{"compound": "orthorhombic LaTe₂", "space_group": "Pma2", "system": "(100) facet, 11.3-Å-thick slab", "method": "GGA-PBEsol", "mean distance to the nearest neighbour [Å]": 3.178, "distance between the film's outermost nuclei [Å]": 9.587, "shortest distance between two atoms [Å]": 3.140}
{"compound": "orthorhombic TiMoSi", "space_group": "Ima2", "system": "Al incorporated on the Si sublattice, 1 out of 8", "method": "GGA-PBE", "density of states within about 0.4 eV of the Fermi level [states/eV per atom]": 0.789}
{"compound": "monoclinic ordered W₀.₇₅Mo₀.₂₅S₂", "space_group": "Cm", "system": "two-dimensional (2D) nanosheet, N = 2 layers", "method": "LDA", "remark": "doubtful", "ionization energy [eV]": 5.47}
{"compound": "ZrO₂", "system": "(100)-cut slab, thickness of about 8 Å, with substitution of the outermost O by Se", "method": "GGA-PBEsol", "calculated band gap [eV]": 1.83}
{"compound": "rock-salt ScN", "space_group": "Fm3̄m", "system": "S incorporated on the N sublattice, 1 out of 16", "method": "LDA", "density of states within about 0.4 eV of the Fermi level [states/eV per atom]": 0.073}
{"compound": "cubic PdSe₂", "system": "S incorporated on the Se sublattice, 1 out of 16", "method": "optB88-vdW", "density of states within about 0.4 eV of the Fermi level [states/eV per atom]": 0.579}
{"compound": "trigonal Ga₆AsP₂Sb₃", "space_group": "P31m", "method": "r²SCAN", "formation energy [eV per atom]": -0.28}
{"compound": "Cs2AgGaCl6", "space_group": "P-3m1", "system": "(11-20) surface, 11.1 Å film", "method": "GGA-PBE", "ionization energy [eV]": 5.59}